Calculated properties

Q: What does HSE06 give for B$_2$NP (No. 160)?
A: The average volume per atom is 8.6 Å^3/atom.

Q: What does WC give for Nb$_2$TaC (No. 194)?
A: The electronic DOS in a window of about ±0.2 eV centered on the Fermi energy is 0.947 states/eV per atom.

Task: estimate the r2SCAN result for Na$_2$KP (No. 59) (+1.5% (001) biaxial strain).
Answer: average volume per atom 28.3 Å^3/atom

Q: What does LDA give for Sc$_2$Cu$_2$STe$_3$ (No. 5)?
A: The formation energy from the elements is -0.88 eV per atom.

Q: What does PET-MAD-S 1.6 (machine-learned potential) give for InHf$_2$N (No. 194)?
A: The formation energy from the elements is -1.15 eV per atom.

Task: estimate the r2SCAN result for Sn$_2$CdZnSc$_2$ (No. 38) (remark: doubtful: the cell and its end members may not have kept one structure).
Answer: energy of mixing ΔE$_{mix}$ (reference states: ScZnSn and ScCdSn, both in space group P63/mmc) 19.82 meV atom⁻¹

Q: What does r2SCAN give for Cd$_7$MgSSe$_7$ (No. 156) (-1.5% (0001) biaxial strain)?
A: The energy difference ΔE with respect to the unstrained lattice is 3.341 meV atom⁻¹ and the average in-plane stress (tensile positive) is -1.286 GPa.

Q: What does HSE06 give for AlGa3S6 (P1)?
A: The formation energy from the elements is -0.89 eV per atom.

Task: estimate the r²SCAN+SOC result for Li$_4$CaP$_2$ (No. 166).
Answer: electron effective mass m* 0.45 m_0

Task: estimate the r²SCAN+SOC result for ordered Cs$_{0.5}$Na$_{2.5}$Bi (No. 156) (remark: doubtful: it includes the strain energy of another functional's geometry).
Answer: formation energy from the elements -0.47 eV per atom

Task: estimate the r²SCAN+D3(BJ) result for PNO$_2$F$_6$ (No. 12) (P = 3 GPa).
Answer: lowest zone-center optical phonon frequency (negative if imaginary) 59.90 cm-1

Task: estimate the MGGAC result for AlGa$_5$N$_4$As$_2$ (No. 156).
Answer: electronic DOS in a window of about ±0.4 eV centered on the Fermi energy 0.076 states/eV per atom

Q: What does PBEsol give for InGaSbP (Cm)?
A: The frequency of the highest optical mode at Γ in the computed cell is 339.4 cm-1 and the energy of mixing ΔE$_{mix}$ (reference states: InGaP$_2$ and InGaSb$_2$, both in space group Cm) is 42.22 meV atom⁻¹.

Q: What does HSE06 give for Cd$_3$MgS$_3$Se (No. 156) (P = 2 GPa)?
A: The relative volume change is -3.262 %.

Task: estimate the TM result for ZnCo$_2$V (No. 225).
Answer: average volume per atom 11.4 Å^3/atom

Q: What does MACE-MPA-0 (machine-learned potential) give for Al$_3$CoSc$_3$Ge$_2$ (No. 189)?
A: The lowest zone-center optical phonon frequency (negative if imaginary) is 139.3 cm-1.

Q: What does PBEsol give for Ti4LiAg (P4/mmm)?
A: The incompressibility is 64 GPa.

Q: What does HSE06 give for Cu$_5$Au (No. 189) (remark: without LO-TO splitting)?
A: The highest Γ-point phonon frequency is 207 cm-1.

Task: estimate the HSE06 result for Ca$_2$OPo (No. 129).
Answer: electron effective mass m* 0.32 m_0

Q: What does PBEsol give for CuPd$_3$ (No. 139)?
A: The electronic DOS in a window of about ±0.2 eV centered on the Fermi energy is 1.343 states/eV per atom and the average electron speed at the Fermi level is 2.450 10⁵ m/s.

Q: What does r2SCAN give for Zn$_5$CdS$_3$Se$_3$ (No. 156)?
A: The electron effective mass m* is 0.16 m_0.

Q: What does v2-sregTM give for chalcopyrite ZnGeP2 (I-42d) (+3.6% biaxial strain in the (001) plane)?
A: The calculated bandgap energy is 1.01 eV.
Measurements on unstrained ZnGeP2 (chalcopyrite, I-42d) find a band gap of 2.2 eV (298 K).

Q: What does r2SCAN give for BiNiIn$_2$AgSb (No. 5) (remark: without LO-TO splitting)?
A: The highest Γ-point phonon frequency is 150 cm-1.

Q: What does r²SCAN-L give for Co$_4$PtSc (No. 216) (remark: doubtful: it includes the strain energy of another functional's geometry)?
A: The formation energy from the elements is -0.31 eV per atom.